First-principles data

Crystal & Space group & Case & Functional & Result \\
\hline
WSSe & P-3m1, no. 164 & - & PBE+D3(BJ) & lattice constant a 3.214 Å; lattice constant c 24.90 Å; density 8.792 g/cm³; mean distance to the nearest neighbour 2.452 Å; mean spacing of the layers 6.226 Å \\
ZnTe & I-4m2, no. 119 & point defect Cl$_\text{Te}$, 6.25% Cl doping, +1.2% biaxial strain in the (001) plane & PBE & lattice constant a 4.423 Å; lattice constant c 6.064 Å; mean distance from the doped site to its 4 nearest neighbours 2.719 Å; change in volume per atom -0.005 % \\
CdMg$_{4}$SeTe$_{4}$ & R-3m, no. 166 & point defect Sb$_\text{Mg}$ (next to 6 Te), Sb doping level: 6.25% & r2SCAN & lattice constant a 4.176 Å; lattice constant c 51.37 Å; mean distance from the doped site to its 6 nearest neighbours 3.044 Å; change in volume per atom 1.256 % \\
ZrTiCu$_{2}$ & Cm, no. 8 & point defect Co$_\text{Cu}$ (site 1 of 3), 1/12 substitution & PBEsol & lattice constant a 6.200 Å; lattice constant b 8.160 Å; lattice constant c 4.950 Å; mean distance from the doped site to its 10 nearest neighbours 2.631 Å; change in volume per atom -0.471 % \\